Relaxed structures from a DFT study of N on C's site at the C core of the basal 90° Shockley partial in SiC (P63mc)

They can include metastable forms and reference structures, such as a clean host or a free molecule. Learned potentials proposed many of the starting structures, and made any amorphous part.

The defect in the dipole's cell (C447NSi448, net moment 1 μB), relaxed in r2SCAN:
896
Lattice="19.5304 -20.1947 -1.4829 17.7455 20.1947 1.5496 0 0 12.3107" pbc="T T T"
C 6.989 -2.973 -0.064
Si 5.3 -2.254 -0.072
C 19.097 -17.97 -0.026
Si 20.895 -17.346 -0.022
C 20.981 -15.452 -0.002
C 15.687 -15.424 -0.012
Si 17.461 -14.801 -0.004
Si 22.773 -14.828 0.006
C 17.498 -12.908 0.015
C 22.814 -12.923 0.028
Si 15.735 -12.275 0.015
Si 21.041 -12.287 0.024
Si 26.388 -12.318 0.048
C 10.427 -10.41 0.021
C 15.736 -10.396 0.031
C 21.052 -10.392 0.041
Si 13.963 -9.777 0.031
Si 19.272 -9.76 0.04
C 8.647 -7.941 0.005
C 13.942 -7.899 0.047
Si 10.417 -7.34 0.029
C 10.405 -5.484 0.046
C 31.81 -5.318 0.028
Si 6.926 -4.843 -0.025
Si 28.178 -4.577 0.036
C 33.731 -2.812 -0.004
C 28.168 -2.602 0.001
Si 31.964 -2.15 -0.021
C 26.398 -10.4 0.053
Si 24.619 -9.75 0.051
C 19.251 -7.864 0.057
C 24.615 -7.833 0.064
C 29.971 -7.827 0.051
Si 15.697 -7.258 0.055
Si 21.023 -7.232 0.064
Si 26.399 -7.18 0.066
C 15.647 -5.375 0.077
C 20.97 -5.34 0.084
C 26.383 -5.258 0.08
Si 12.137 -4.81 0.072
Si 17.394 -4.727 0.083
Si 22.739 -4.694 0.092
C 12.075 -2.925 0.111
C 17.28 -2.835 0.105
C 22.623 -2.799 0.121
Si 10.309 -2.387 0.136
Si 15.483 -2.218 0.11
Si 20.796 -2.187 0.113
Si 26.226 -2.075 0.13
C 15.255 -0.333 0.134
C 20.58 -0.303 0.132
Si 18.775 0.323 0.119
Si 13.42 0.276 0.172
Si 24.049 0.371 0.192
C 25.842 -0.22 0.299
C 9.857 -0.558 0.409
C 8.267 -0.557 1.118
C 29.618 -0.194 1.303
C 2.888 -0.318 1.445
Si 4.694 0.297 1.419
Si 31.407 0.387 1.426
Si 18.24 -17.332 1.514
C 23.652 -15.47 1.544
C 18.326 -15.441 1.532
Si 14.831 -14.775 1.53
Si 20.108 -14.812 1.539
C 14.855 -12.892 1.55
Si 7.765 -7.343 1.54
C 7.776 -5.487 1.524
C 4.418 -2.879 1.472
C 30.996 -2.759 1.531
Si 7.877 -2.39 1.456
Si 2.695 -2.215 1.47
Si 34.663 -2.186 1.53
Si 29.206 -2.051 1.5
C 34.872 -0.292 1.494
Si 36.674 0.333 1.511
C 4.917 2.186 1.456
C 31.583 2.276 1.5
Si 6.76 2.765 1.459
Si 33.357 2.882 1.515
Si 28.165 3.023 1.525
C 6.814 4.672 1.503
C 28.178 4.872 1.54
Si 29.947 5.454 1.539
C 12.205 9.775 1.549
Si 10.428 10.435 1.543
Si 15.775 10.407 1.55
C 15.798 12.309 1.531
C 21.098 12.286 1.537
Si 17.582 12.932 1.53
Si 22.869 12.892 1.539
Si 12.24 12.973 1.528
C 17.64 14.824 1.51
C 22.902 14.768 1.519
Si 14.096 15.484 1.505
Si 19.43 15.452 1.508
C 19.545 17.349 1.481
Si 17.802 17.995 1.478
C 20.15 -12.913 1.559
C 25.487 -12.949 1.582
Si 13.09 -12.269 1.55
Si 18.382 -12.283 1.558
Si 23.711 -12.297 1.572
C 13.086 -10.402 1.565
C 18.388 -10.394 1.575
C 23.725 -10.391 1.585
Si 11.311 -9.799 1.561
Si 16.613 -9.764 1.574
Si 21.942 -9.756 1.584
Si 27.29 -9.75 1.595
C 11.299 -7.935 1.569
C 16.589 -7.875 1.591
C 21.929 -7.852 1.6
C 27.295 -7.821 1.602
Si 13.053 -7.293 1.585
Si 18.353 -7.243 1.598
Si 23.707 -7.211 1.606
Si 29.078 -7.173 1.589
C 13.018 -5.42 1.607
C 18.297 -5.355 1.618
C 23.666 -5.312 1.625
C 29.091 -5.237 1.577
Si 9.54 -4.907 1.594
Si 14.752 -4.75 1.618
Si 20.056 -4.714 1.626
Si 30.922 -4.661 1.564
Si 25.446 -4.646 1.629
C 14.65 -2.858 1.645
C 19.937 -2.821 1.648
Si 18.129 -2.201 1.645
C 10.502 2.084 1.636
C 15.94 2.202 1.635
C 21.252 2.231 1.64
C 26.429 2.392 1.637
Si 12.301 2.767 1.632
Si 17.703 2.838 1.63
Si 22.988 2.879 1.642
C 12.235 4.669 1.596
C 17.616 4.727 1.605
C 22.922 4.764 1.608
Si 8.623 5.281 1.559
Si 14.02 5.329 1.596
Si 19.38 5.367 1.603
Si 24.664 5.435 1.595
C 8.635 7.214 1.554
C 13.991 7.238 1.575
C 19.34 7.26 1.581
C 24.643 7.305 1.577
C 29.953 7.323 1.558
Si 12.203 7.861 1.566
Si 17.559 7.88 1.576
Si 22.869 7.899 1.578
Si 28.179 7.926 1.561
C 17.55 9.771 1.556
C 22.856 9.771 1.562
Si 21.088 10.4 1.557
Si 26.397 10.388 1.565
C 9.552 -3.076 1.65
C 25.352 -2.746 1.666
Si 12.864 -2.259 1.661
Si 23.489 -2.157 1.665
C 12.564 -0.378 1.735
C 17.924 -0.315 1.657
C 23.222 -0.278 1.716
Si 16.109 0.309 1.663
Si 21.423 0.339 1.674
Si 10.685 0.187 1.856
Si 26.623 0.546 1.881
Si 7.476 0.208 2.776
Si 28.83 0.55 2.806
C 5.601 -0.359 2.904
C 7.003 -2.977 3.007
Si 5.323 -2.253 2.993
C 32.232 -0.263 2.98
Si 2.049 0.322 2.986
Si 34.029 0.349 3.027
C 7.678 2.104 2.983
C 2.231 2.214 2.999
C 29.006 2.397 3.042
Si 4.045 2.829 2.999
Si 30.765 2.945 3.046
Si 5.927 5.329 3.045
C 14.972 14.84 3.048
Si 16.774 15.465 3.046
C 16.889 17.363 3.023
C 19.097 -17.969 3.052
Si 20.894 -17.344 3.057
C 20.98 -15.45 3.076
C 15.687 -15.423 3.066
Si 17.46 -14.801 3.073
Si 22.774 -14.827 3.085
C 17.498 -12.907 3.093
C 22.814 -12.922 3.106
Si 15.735 -12.275 3.092
Si 21.041 -12.287 3.103
Si 26.388 -12.319 3.127
C 10.428 -10.41 3.098
C 15.735 -10.396 3.109
C 21.052 -10.392 3.119
C 26.398 -10.4 3.131
Si 13.962 -9.777 3.107
Si 19.272 -9.76 3.118
Si 24.619 -9.75 3.129
C 8.647 -7.946 3.083
C 13.941 -7.898 3.122
C 19.251 -7.864 3.134
C 24.615 -7.833 3.142
C 29.971 -7.827 3.129
Si 10.419 -7.352 3.11
Si 15.697 -7.258 3.131
Si 21.023 -7.232 3.141
Si 26.399 -7.179 3.144
C 10.411 -5.503 3.13
C 31.81 -5.318 3.106
Si 6.931 -4.849 3.051
Si 28.178 -4.577 3.114
C 33.731 -2.812 3.075
C 28.168 -2.602 3.079
Si 31.963 -2.15 3.057
C 34.201 2.24 3.052
Si 9.542 2.691 3.133
C 9.526 4.624 3.115
C 14.937 4.71 3.14
C 20.278 4.74 3.147
C 25.545 4.835 3.135
C 30.81 4.818 3.073
Si 11.32 5.295 3.126
Si 16.711 5.354 3.139
Si 22.032 5.385 3.143
Si 27.3 5.47 3.09
C 11.31 7.218 3.107
C 16.672 7.252 3.118
C 21.997 7.271 3.12
C 27.294 7.331 3.099
Si 9.53 7.862 3.093
Si 14.885 7.872 3.111
Si 20.22 7.886 3.117
Si 25.52 7.917 3.111
C 9.536 9.786 3.083
C 14.881 9.772 3.092
C 20.207 9.769 3.098
C 25.511 9.779 3.105
Si 13.104 10.415 3.085
Si 18.437 10.404 3.092
Si 23.737 10.391 3.099
C 13.124 12.327 3.07
C 18.455 12.3 3.072
C 23.738 12.264 3.082
Si 14.917 12.944 3.067
Si 20.231 12.919 3.072
C 20.282 14.807 3.052
Si 22.061 15.421 3.052
C 15.646 -5.374 3.152
C 20.97 -5.34 3.161
C 26.383 -5.258 3.157
Si 12.139 -4.816 3.151
Si 17.394 -4.727 3.16
Si 22.739 -4.694 3.17
C 12.083 -2.932 3.192
C 17.281 -2.835 3.181
C 22.624 -2.8 3.198
Si 10.318 -2.405 3.22
Si 15.485 -2.218 3.185
Si 20.798 -2.187 3.189
Si 26.225 -2.075 3.208
C 15.259 -0.333 3.208
C 20.583 -0.303 3.207
Si 13.427 0.278 3.245
Si 18.779 0.324 3.192
C 13.247 2.17 3.179
C 18.61 2.216 3.172
C 23.867 2.262 3.187
Si 15.022 2.818 3.169
Si 20.36 2.853 3.173
Si 25.57 2.973 3.173
Si 24.049 0.371 3.269
C 25.842 -0.22 3.376
C 9.891 -0.574 3.51
C 8.305 -0.558 4.201
C 29.617 -0.194 4.381
C 4.432 -2.874 4.543
Si 7.89 -2.389 4.528
Si 2.707 -2.213 4.543
C 2.924 -0.318 4.509
Si 4.757 0.292 4.472
Si 31.406 0.387 4.504
C 4.935 2.183 4.527
Si 6.778 2.762 4.535
C 17.989 19.891 4.537
Si 18.239 -17.332 4.591
C 23.656 -15.474 4.62
C 18.325 -15.44 4.61
Si 14.831 -14.775 4.608
Si 20.107 -14.811 4.617
C 14.856 -12.893 4.628
C 20.15 -12.913 4.637
Si 13.091 -12.27 4.628
Si 18.382 -12.283 4.636
C 13.087 -10.404 4.642
Si 11.313 -9.803 4.64
C 11.302 -7.942 4.649
Si 7.766 -7.346 4.618
C 7.778 -5.49 4.602
Si 30.922 -4.661 4.642
C 30.995 -2.759 4.609
Si 34.662 -2.185 4.609
Si 29.206 -2.051 4.578
C 34.87 -0.291 4.573
Si 36.671 0.334 4.59
C 31.583 2.276 4.577
Si 33.356 2.883 4.593
Si 28.165 3.023 4.603
C 6.82 4.671 4.582
C 28.178 4.871 4.618
Si 8.627 5.285 4.638
Si 29.947 5.453 4.617
C 8.636 7.217 4.632
C 29.953 7.323 4.636
Si 12.204 7.863 4.644
Si 28.179 7.926 4.639
C 12.206 9.777 4.627
C 17.55 9.772 4.634
C 22.856 9.77 4.641
Si 10.428 10.436 4.621
Si 15.775 10.407 4.628
Si 21.088 10.399 4.635
Si 26.397 10.385 4.643
C 15.798 12.309 4.609
C 21.098 12.285 4.615
Si 17.582 12.931 4.608
Si 22.87 12.889 4.617
Si 12.24 12.973 4.606
C 17.639 14.824 4.589
C 22.905 14.765 4.597
Si 14.095 15.484 4.583
Si 19.429 15.451 4.587
C 19.543 17.348 4.563
Si 17.8 17.995 4.559
C 25.489 -12.953 4.661
Si 23.713 -12.299 4.65
C 18.388 -10.394 4.652
C 23.726 -10.392 4.663
Si 16.613 -9.764 4.651
Si 21.943 -9.756 4.662
Si 27.29 -9.75 4.673
C 16.589 -7.875 4.668
C 21.929 -7.852 4.678
C 27.295 -7.821 4.679
Si 13.055 -7.297 4.663
Si 18.353 -7.243 4.675
Si 23.707 -7.211 4.684
Si 29.078 -7.172 4.667
C 13.022 -5.424 4.685
C 18.298 -5.356 4.694
C 23.666 -5.312 4.703
C 29.091 -5.237 4.655
Si 9.543 -4.916 4.672
Si 14.756 -4.752 4.695
Si 20.057 -4.714 4.703
Si 25.446 -4.646 4.707
C 9.559 -3.087 4.73
C 14.658 -2.86 4.722
C 19.94 -2.822 4.725
C 25.352 -2.746 4.744
Si 12.875 -2.26 4.738
Si 18.134 -2.202 4.72
Si 23.489 -2.157 4.743
C 17.935 -0.316 4.729
Si 16.128 0.31 4.731
C 10.515 2.086 4.711
C 15.946 2.203 4.71
C 21.251 2.231 4.718
C 26.429 2.392 4.714
Si 12.311 2.77 4.708
Si 17.707 2.839 4.706
Si 22.988 2.879 4.719
C 12.24 4.673 4.673
C 17.618 4.728 4.682
C 22.922 4.763 4.686
Si 14.023 5.332 4.673
Si 19.382 5.367 4.681
Si 24.664 5.435 4.672
C 13.993 7.24 4.653
C 19.341 7.26 4.659
C 24.643 7.305 4.654
Si 17.559 7.881 4.654
Si 22.869 7.898 4.656
C 12.59 -0.376 4.811
C 23.221 -0.278 4.794
Si 21.422 0.339 4.752
Si 10.712 0.187 4.939
Si 26.623 0.546 4.959
Si 7.511 0.205 5.881
Si 28.83 0.55 5.884
C 5.628 -0.359 5.982
C 19.098 -17.97 6.128
Si 20.896 -17.345 6.131
C 15.686 -15.423 6.143
Si 6.936 -4.845 6.128
C 7.016 -2.97 6.085
Si 5.334 -2.25 6.069
Si 31.963 -2.15 6.135
C 32.231 -0.262 6.058
Si 2.065 0.321 6.053
Si 34.028 0.35 6.105
C 7.695 2.1 6.066
C 2.237 2.213 6.073
C 34.2 2.24 6.13
C 29.006 2.397 6.12
Si 4.054 2.825 6.072
Si 30.765 2.945 6.124
Si 5.932 5.321 6.124
C 13.125 12.327 6.148
Si 14.917 12.944 6.145
Si 20.232 12.92 6.15
C 14.972 14.84 6.126
C 20.286 14.808 6.13
Si 22.067 15.424 6.128
Si 16.774 15.465 6.124
C 16.887 17.362 6.101
C 20.981 -15.451 6.152
Si 17.46 -14.801 6.151
Si 22.774 -14.829 6.161
C 17.498 -12.907 6.171
C 22.813 -12.924 6.183
Si 15.735 -12.275 6.17
Si 21.041 -12.287 6.18
Si 26.389 -12.319 6.204
C 10.428 -10.411 6.178
C 15.736 -10.396 6.186
C 21.052 -10.392 6.196
C 26.399 -10.4 6.209
Si 13.963 -9.778 6.185
Si 19.272 -9.761 6.195
Si 24.619 -9.75 6.206
C 8.647 -7.945 6.163
C 13.942 -7.901 6.2
C 19.251 -7.864 6.212
C 24.616 -7.833 6.22
C 29.971 -7.827 6.207
Si 10.421 -7.355 6.189
Si 15.698 -7.26 6.209
Si 21.023 -7.232 6.219
Si 26.399 -7.179 6.221
C 10.416 -5.508 6.208
C 15.65 -5.377 6.229
C 20.97 -5.34 6.238
C 26.383 -5.258 6.235
C 31.81 -5.318 6.184
Si 12.144 -4.821 6.228
Si 17.398 -4.729 6.237
Si 22.739 -4.694 6.247
Si 28.178 -4.577 6.191
C 33.73 -2.812 6.152
C 28.168 -2.602 6.157
Si 9.559 2.695 6.209
Si 15.031 2.823 6.245
C 9.532 4.626 6.191
C 14.942 4.714 6.218
C 20.277 4.739 6.225
C 25.545 4.835 6.212
C 30.81 4.818 6.151
Si 11.324 5.298 6.203
Si 16.714 5.356 6.216
Si 22.032 5.384 6.221
Si 27.3 5.47 6.168
C 11.311 7.22 6.184
C 16.673 7.254 6.195
C 21.997 7.27 6.199
C 27.295 7.331 6.176
Si 9.53 7.862 6.171
Si 14.886 7.874 6.189
Si 20.22 7.886 6.195
Si 25.52 7.917 6.19
C 9.536 9.786 6.161
C 14.882 9.773 6.17
C 20.207 9.769 6.177
C 25.511 9.778 6.183
Si 13.104 10.415 6.164
Si 18.437 10.405 6.17
Si 23.737 10.39 6.177
C 18.456 12.3 6.15
C 23.738 12.263 6.16
C 12.094 -2.937 6.266
C 17.289 -2.837 6.257
C 22.623 -2.8 6.276
Si 10.332 -2.408 6.29
Si 15.498 -2.22 6.259
Si 20.797 -2.187 6.268
Si 26.225 -2.075 6.286
C 15.295 -0.334 6.273
C 20.581 -0.303 6.286
Si 13.488 0.282 6.297
Si 18.777 0.323 6.272
Si 24.048 0.37 6.347
C 13.262 2.174 6.252
C 18.608 2.216 6.251
C 23.867 2.262 6.265
Si 20.359 2.853 6.251
Si 25.569 2.973 6.251
C 25.842 -0.219 6.454
C 9.929 -0.573 6.575
C 8.337 -0.556 7.335
C 29.617 -0.194 7.459
Si 4.755 0.291 7.542
C 4.434 -2.873 7.616
Si 7.906 -2.387 7.609
Si 2.708 -2.213 7.617
C 2.924 -0.318 7.581
C 34.872 -0.291 7.648
Si 31.406 0.387 7.582
C 4.938 2.18 7.602
Si 6.785 2.74 7.619
C 19.548 17.349 7.636
Si 17.804 17.995 7.634
C 17.999 19.892 7.608
Si 18.24 -17.332 7.668
C 23.655 -15.475 7.696
C 18.326 -15.441 7.687
Si 14.831 -14.775 7.685
Si 20.108 -14.813 7.694
C 25.488 -12.952 7.735
C 14.856 -12.892 7.705
C 20.15 -12.914 7.714
Si 13.09 -12.269 7.706
Si 18.382 -12.283 7.713
Si 23.712 -12.298 7.727
C 13.087 -10.403 7.721
C 18.388 -10.394 7.73
C 23.725 -10.392 7.741
Si 11.312 -9.801 7.72
Si 16.613 -9.765 7.729
Si 21.942 -9.756 7.739
C 11.302 -7.939 7.731
C 16.589 -7.875 7.746
Si 7.766 -7.341 7.696
Si 13.057 -7.299 7.74
Si 29.078 -7.173 7.745
C 7.78 -5.484 7.682
C 29.091 -5.237 7.732
Si 9.547 -4.917 7.747
Si 30.922 -4.661 7.72
C 30.995 -2.759 7.687
Si 34.664 -2.185 7.685
Si 29.206 -2.051 7.656
Si 36.675 0.333 7.663
C 31.583 2.276 7.655
Si 33.356 2.883 7.67
Si 28.165 3.023 7.68
C 6.825 4.656 7.664
C 12.246 4.679 7.749
C 28.178 4.872 7.696
Si 8.629 5.279 7.715
Si 29.947 5.453 7.695
C 8.636 7.213 7.709
C 13.994 7.241 7.73
C 19.34 7.26 7.737
C 24.643 7.305 7.732
C 29.953 7.323 7.714
Si 12.205 7.863 7.722
Si 17.559 7.881 7.732
Si 22.869 7.898 7.734
Si 28.179 7.926 7.717
C 12.206 9.776 7.705
C 17.55 9.772 7.712
C 22.856 9.77 7.719
Si 10.429 10.436 7.699
Si 15.776 10.407 7.706
Si 21.089 10.4 7.712
Si 26.397 10.386 7.721
C 15.798 12.309 7.687
C 21.099 12.287 7.692
Si 17.583 12.932 7.685
Si 22.871 12.892 7.694
Si 12.24 12.973 7.684
C 17.641 14.824 7.666
C 22.909 14.769 7.674
Si 14.095 15.484 7.661
Si 19.431 15.453 7.663
Si 27.291 -9.751 7.751
C 21.928 -7.852 7.755
C 27.295 -7.821 7.757
Si 18.353 -7.243 7.754
Si 23.707 -7.211 7.761
C 13.027 -5.429 7.761
C 18.298 -5.356 7.773
C 23.666 -5.312 7.78
Si 14.761 -4.755 7.772
Si 20.057 -4.714 7.781
Si 25.445 -4.646 7.785
C 9.568 -3.093 7.797
C 14.673 -2.864 7.796
C 19.939 -2.822 7.804
C 25.352 -2.746 7.822
Si 12.898 -2.265 7.806
Si 18.132 -2.202 7.8
Si 23.488 -2.157 7.821
C 12.685 -0.376 7.838
C 17.931 -0.317 7.813
Si 16.12 0.308 7.818
Si 21.421 0.339 7.831
C 10.54 2.092 7.775
C 15.943 2.202 7.792
C 21.25 2.23 7.796
C 26.429 2.392 7.792
Si 12.323 2.781 7.781
Si 17.705 2.838 7.786
Si 22.988 2.879 7.797
C 17.617 4.727 7.761
C 22.922 4.763 7.764
Si 14.027 5.335 7.751
Si 19.381 5.367 7.759
Si 24.664 5.434 7.75
C 23.221 -0.278 7.872
Si 10.869 0.204 7.919
Si 26.622 0.546 8.036
Si 7.499 0.169 9.044
Si 28.83 0.55 8.962
Si 5.325 -2.245 9.144
C 5.603 -0.357 9.054
C 32.232 -0.263 9.135
Si 2.06 0.321 9.125
C 2.235 2.212 9.148
Si 4.051 2.823 9.146
C 19.098 -17.97 9.205
Si 20.896 -17.347 9.208
C 20.981 -15.452 9.23
C 15.687 -15.424 9.221
Si 17.461 -14.801 9.229
Si 22.774 -14.829 9.237
C 17.498 -12.908 9.248
Si 15.735 -12.275 9.248
C 8.648 -7.941 9.24
Si 6.94 -4.829 9.208
C 7.02 -2.944 9.167
C 33.731 -2.812 9.229
C 28.168 -2.602 9.234
Si 31.963 -2.15 9.212
Si 34.03 0.349 9.181
C 7.699 2.067 9.168
C 34.201 2.24 9.207
C 29.006 2.397 9.198
Si 30.765 2.945 9.201
C 30.81 4.819 9.228
Si 5.93 5.324 9.197
Si 27.3 5.47 9.246
Si 9.53 7.86 9.248
C 9.536 9.785 9.238
C 14.882 9.772 9.248
Si 13.104 10.415 9.242
Si 18.438 10.405 9.248
C 13.125 12.327 9.226
C 18.457 12.301 9.228
C 23.739 12.266 9.238
Si 14.918 12.944 9.222
Si 20.234 12.921 9.227
C 14.972 14.84 9.203
C 20.288 14.809 9.206
Si 22.069 15.427 9.204
Si 16.774 15.465 9.2
C 16.889 17.363 9.177
C 22.814 -12.924 9.26
Si 21.041 -12.288 9.257
Si 26.389 -12.32 9.281
C 10.428 -10.41 9.256
C 15.736 -10.396 9.264
C 21.052 -10.392 9.274
C 26.399 -10.401 9.286
Si 13.963 -9.777 9.264
Si 19.272 -9.761 9.273
Si 24.619 -9.751 9.284
C 13.942 -7.899 9.28
C 19.251 -7.864 9.29
C 24.616 -7.833 9.297
C 29.971 -7.828 9.285
Si 10.42 -7.345 9.27
Si 15.698 -7.259 9.288
Si 21.023 -7.232 9.297
Si 26.399 -7.18 9.299
C 10.414 -5.492 9.292
C 15.648 -5.376 9.31
C 20.97 -5.34 9.317
C 26.383 -5.258 9.313
C 31.81 -5.318 9.261
Si 12.152 -4.824 9.303
Si 17.396 -4.728 9.316
Si 22.739 -4.694 9.325
Si 28.178 -4.577 9.269
C 12.113 -2.952 9.337
C 17.285 -2.836 9.338
Si 10.357 -2.405 9.335
Si 15.491 -2.22 9.343
Si 20.796 -2.187 9.347
C 13.248 2.168 9.337
C 18.608 2.216 9.33
C 23.867 2.261 9.343
Si 9.559 2.673 9.282
Si 15.023 2.817 9.327
Si 20.359 2.852 9.329
Si 25.569 2.973 9.329
C 9.53 4.613 9.266
C 14.938 4.709 9.297
C 20.277 4.739 9.303
C 25.545 4.835 9.29
Si 11.322 5.291 9.28
Si 16.711 5.353 9.295
Si 22.031 5.384 9.299
C 11.31 7.216 9.262
C 16.672 7.252 9.273
C 21.997 7.271 9.277
C 27.294 7.331 9.254
Si 14.885 7.873 9.267
Si 20.22 7.886 9.273
Si 25.52 7.918 9.268
C 20.208 9.77 9.255
C 25.511 9.779 9.262
Si 23.738 10.392 9.255
C 22.623 -2.8 9.355
Si 26.225 -2.075 9.364
C 15.272 -0.335 9.368
C 20.58 -0.303 9.366
Si 13.447 0.275 9.399
Si 18.775 0.323 9.353
Si 24.048 0.37 9.425
C 10.291 -0.573 9.455
C 25.841 -0.22 9.532
C 29.618 -0.194 10.536
N 7.874 -0.566 10.596
Si 4.725 0.288 10.627
Si 18.241 -17.333 10.746
C 4.428 -2.871 10.695
Si 7.847 -2.335 10.717
Si 2.701 -2.214 10.695
Si 29.206 -2.051 10.734
C 2.906 -0.319 10.659
C 34.872 -0.292 10.726
Si 36.674 0.333 10.74
Si 31.407 0.387 10.66
C 4.927 2.179 10.68
C 31.583 2.276 10.733
Si 6.769 2.76 10.693
Si 33.357 2.882 10.748
C 6.818 4.668 10.735
C 17.641 14.825 10.743
Si 14.096 15.484 10.738
Si 19.431 15.453 10.74
C 19.547 17.349 10.711
Si 17.804 17.995 10.71
C 17.996 19.891 10.683
C 23.653 -15.473 10.774
C 18.326 -15.441 10.765
Si 14.831 -14.775 10.763
Si 20.108 -14.813 10.772
C 14.855 -12.892 10.783
C 20.15 -12.914 10.792
C 25.487 -12.949 10.813
Si 13.09 -12.269 10.783
Si 18.382 -12.283 10.791
Si 23.711 -12.298 10.804
C 13.087 -10.402 10.799
C 18.388 -10.394 10.808
C 23.725 -10.392 10.818
Si 11.312 -9.8 10.797
Si 16.613 -9.764 10.807
Si 21.942 -9.756 10.817
Si 27.29 -9.751 10.828
C 11.302 -7.938 10.807
C 16.589 -7.875 10.825
C 21.928 -7.852 10.833
C 27.295 -7.821 10.834
Si 7.768 -7.335 10.772
Si 13.056 -7.296 10.821
Si 18.353 -7.243 10.832
Si 23.707 -7.211 10.839
Si 29.078 -7.173 10.822
C 7.779 -5.474 10.759
C 13.022 -5.424 10.845
C 29.091 -5.237 10.81
Si 9.535 -4.873 10.821
Si 30.922 -4.661 10.797
C 30.996 -2.76 10.764
Si 34.664 -2.186 10.762
Si 28.165 3.023 10.758
C 12.235 4.665 10.829
C 17.616 4.727 10.839
C 22.922 4.763 10.841
C 28.178 4.872 10.774
Si 8.626 5.276 10.79
Si 14.02 5.328 10.829
Si 19.38 5.366 10.837
Si 24.664 5.435 10.828
Si 29.947 5.454 10.772
C 8.636 7.211 10.786
C 13.991 7.237 10.808
C 19.34 7.26 10.815
C 24.643 7.305 10.81
C 29.953 7.323 10.792
Si 12.203 7.86 10.799
Si 17.559 7.88 10.81
Si 22.869 7.899 10.812
Si 28.179 7.926 10.795
C 12.205 9.775 10.783
C 17.55 9.772 10.79
C 22.857 9.772 10.797
Si 10.428 10.435 10.776
Si 15.775 10.407 10.784
Si 21.09 10.402 10.79
Si 26.397 10.388 10.799
C 15.798 12.309 10.764
C 21.101 12.29 10.77
Si 17.582 12.932 10.763
Si 22.874 12.897 10.772
Si 12.24 12.973 10.762
C 22.913 14.778 10.751
C 18.297 -5.356 10.852
C 23.666 -5.312 10.858
Si 14.755 -4.752 10.852
Si 20.056 -4.714 10.859
Si 25.446 -4.646 10.862
C 9.539 -3.014 10.864
C 14.657 -2.859 10.88
C 19.938 -2.821 10.882
C 25.352 -2.746 10.9
Si 12.871 -2.261 10.891
Si 18.13 -2.201 10.88
Si 23.489 -2.157 10.898
C 17.926 -0.316 10.893
C 23.221 -0.278 10.95
Si 16.113 0.308 10.901
Si 21.421 0.339 10.909
C 10.497 2.082 10.868
C 15.941 2.201 10.871
C 21.251 2.231 10.873
C 26.429 2.392 10.87
Si 12.301 2.76 10.865
Si 17.703 2.837 10.864
Si 22.988 2.879 10.875
C 12.58 -0.381 10.964
Si 10.657 0.187 11.055
Si 26.623 0.546 11.114
Si 28.83 0.55 12.039
Si 7.318 0.192 12.078
C 5.506 -0.355 12.189
C 32.232 -0.263 12.212
Si 2.054 0.32 12.21
C 7.649 2.081 12.22
C 2.232 2.211 12.228
Si 4.046 2.824 12.227
Si 34.03 0.349 12.259
C 34.201 2.24 12.285
C 29.007 2.397 12.275
Si 30.765 2.945 12.279
C 9.519 4.613 12.347
C 30.81 4.819 12.306
Si 5.927 5.328 12.274
Si 27.3 5.47 12.323
C 11.308 7.213 12.34
C 27.294 7.331 12.332
Si 9.529 7.86 12.325
Si 14.884 7.871 12.344
Si 25.52 7.918 12.345
C 9.536 9.784 12.315
C 14.881 9.771 12.325
C 20.207 9.77 12.331
C 25.511 9.78 12.339
Si 13.103 10.414 12.319
Si 18.437 10.405 12.325
Si 23.738 10.394 12.332
C 13.125 12.327 12.303
C 18.456 12.301 12.305
C 23.741 12.269 12.315
Si 14.918 12.944 12.3
Si 20.233 12.921 12.305
C 14.972 14.84 12.281
C 20.286 14.81 12.284
Si 22.066 15.427 12.282
Si 16.774 15.465 12.278
C 16.889 17.363 12.254
C 13.243 2.168 12.416
C 18.608 2.216 12.407
C 23.868 2.262 12.42
Si 9.527 2.674 12.366
Si 15.019 2.816 12.404
Si 20.359 2.853 12.407
Si 25.57 2.973 12.406
C 14.935 4.708 12.374
C 20.277 4.739 12.38
C 25.545 4.835 12.368
Si 11.316 5.287 12.359
Si 16.71 5.353 12.372
Si 22.031 5.384 12.376
C 16.671 7.252 12.351
C 21.996 7.271 12.354
Si 20.22 7.886 12.35
C 17.992 19.891 13.764
